Computed values

At the rev-vdW-DF2//r2SCAN+rVV10 level, the etch step (*Si)Si(OH)3 + H2O(g) + H2O(g) → *SiH + H2O(g) + Si(OH)4(g) (H2O breaking the last Si-Si back bond, with a second H2O as the proton's relay; once the site has reacted with 2 H2O) on slab of Si(111) whose top-layer atoms are each capped with one H (1.15 nm² cell) (remark: not checked against measurements) shows a ΔE_ads of the co-adsorbed reactant pair (negative if favorable) of -1.00 eV.

At the HSE06-D3(BJ)//r2SCAN+rVV10 with a ωB97M-V cluster correction level, the etch step (*N)2(*NH)SiF + HF(g) + HF(g) → (*N)2SiF2···*NH2 + HF(g) (HF adding across the Si-N back bond (to *NH), with a second HF as the proton's relay) on OH/NH-terminated β-Si₃N₄(0001) (6.0 OH/nm², 6.0 NH/nm²) (1.50 nm² cell) (remark: not checked against measurements; the surface is metastable, as it has a lower form) shows a ΔE_ads of the co-adsorbed reactant pair (negative if favorable) of -1.00 eV, a reaction energy from separated reactants to separated products of 0.31 eV, an energy of the adsorbed products relative to the separated reactants of -0.28 eV and an E_des of the gaseous product of 0.59 eV.

According to rev-vdW-DF2//r2SCAN+rVV10, the etch step (*O)3Si(CH3) + HF(g) + HF(g) → (*O)2SiF(CH3) + *OH + HF(g) (HF breaking the Si-O back bond, with a second HF as the proton's relay) on amorphous SiO2 with 4.1 Si-CH3 per nm² (at the Si that starts bonded to O at 1.61, O at 1.64, O at 1.66 and C at 1.84 Å, whose 1.66 Å bond breaks, 1.45 nm² cell) (remark: not checked against measurements; one patch of a glass that a learned potential made; one site of one small amorphous model) has a ΔE_ads of the co-adsorbed reactant pair (negative if favorable) of -0.91 eV and an E(separated products) − E(separated reactants) at the best site found of -1.82 eV.

According to HSE06-D3(BJ)//r2SCAN+rVV10, the etch step (*Ge)2Si(OH)2 + H2O(g) + H2O(g) → (*Ge)Si(OH)3 + *GeH + H2O(g) (H2O breaking the Si-Ge back bond, with a second H2O as the proton's relay; once the site has reacted with 1 H2O) on H-terminated Si₀.₅Ge₀.₅(100)-(2×1) with one H per dimer atom (at the Si that starts bonded to O at 1.64, O at 1.65, Ge at 2.38 and Ge at 2.39 Å, whose 2.38 Å bond breaks, 1.22 nm² cell) (remark: not checked against measurements; one random arrangement of the alloy) has a ΔE_ads of the co-adsorbed reactant pair (negative if favorable) of -1.03 eV, a reaction energy from separated reactants to separated products of -0.61 eV, an energy of the adsorbed products relative to the separated reactants of -0.87 eV and an E_des of the gaseous product of 0.26 eV.

At the r2SCAN+rVV10 level, the etch step (*C)3Si(OH) + H2O(g) + H2O(g) → (*C)2Si(OH)2 + *CH + H2O(g) (H2O breaking the Si-C back bond, with a second H2O as the proton's relay) on 4H-SiC(0001) surface with each topmost Si atom capped by one OH (0.98 nm² cell) (remark: not checked against measurements; on the hexagonally stacked one of this polytype's two terraces) shows a ΔE_ads of the co-adsorbed reactant pair (negative if favorable) of -1.10 eV, a reaction energy from separated reactants to separated products of 1.94 eV, an E(separated products) − E(separated reactants) at the best site found of 1.67 eV and an energy of the adsorbed products relative to the separated reactants of 1.39 eV.

According to rev-vdW-DF2//r2SCAN+rVV10, the etch step (*Ge)2(*GeH)GeH + HF(g) + NH3(g) → (*Ge)2(*GeH)GeF + H2(g) + NH3(g) (HF replacing H, with NH3 as the proton's relay) on (100) germanium with a 2×1 dimer reconstruction and every dimer atom singly H-terminated (1.28 nm² cell) (remark: not checked against measurements) has a ΔE_ads of the co-adsorbed reactant pair (negative if favorable) of -0.95 eV, a reaction energy from separated reactants to separated products of -0.40 eV, an energy of the adsorbed products relative to the separated reactants of -0.85 eV and a ΔE for desorbing both volatile reaction products of 0.46 eV.